Calculated properties

Task: estimate the HISS+SOC result for tetragonal CaRhSiN [P4/nmm, No. 129].
Answer: electronic density of states near the Fermi level (within about 0.2 eV) 0.114 states/eV per atom

Task: estimate the PET-MAD-S 1.6 (machine-learned potential) result for tetragonal TaNb₂Ge₂ [P4/mbm, No. 127].
Answer: frequency of the lowest Γ-point optical mode (negative values denote imaginary frequencies) 90.70 cm^-1